Calculated properties

With PBE0, we obtain for ordered Sr0.8Ca0.2O (I4/m) a net magnetization of 0.0 Bohr magnetons per atom.

With r2SCAN's bands fitted to HSE06's (with spin-orbit coupling), we obtain for Bi3Mo2SbO12 (P1) a HSE06+SOC band gap of the bands used of 2.81 eV.

With DFT (r2SCAN), we obtain for AlTi2O5 (Cmcm) a calculated density of 3.88 g cm⁻³, a decomposition energy (negative if stable) of 28 meV per atom, an E_coh of 6.65 eV per atom and a N(EF) of 0.26 per eV per atom.

Calculations on Mg2CdTeSe2 (Cmc21) with HSE06, on the structure from B3LYP yield a HSE06 electronic dielectric constant of 5.07.